Calculated properties

Compound & Symmetry & Theory & Remark & Result & measured \\
\hline
CoAl$_3$ & R-3m, #166 & EAM (force field) & doubtful: it relaxed to a cell whose proportions differ from the given one's by over 8% & bulk modulus B$_0$ 86 GPa & - \\
Al$_3$B$_5$N$_8$ & Pmm2, #25 & PBE0@PBE & - & computed electronic band gap 4.97 eV & - \\
ordered Ge$_{1.5}$Si$_{0.5}$C & P3m1, #156 & GFN1-xTB (tight binding) & - & softest optical mode frequency at q = 0 (negative if unstable) 52.69 cm^-1 & - \\
Sn3N4 & P31c & PET-OMAD-S (machine-learned potential) & - & Voigt–Reuss–Hill shear modulus 45.53 GPa; VRH Young's modulus 122.1 GPa; elastic stiffness constant C$_{11}$ 185.8 GPa; elastic stiffness constant C$_{12}$ 98.47 GPa; elastic stiffness constant C$_{13}$ 96.42 GPa; elastic stiffness constant C$_{33}$ 200.7 GPa & Sn3N4 (γ, spinel, Fd-3m): shear modulus 64 GPa (nanoindentation) \\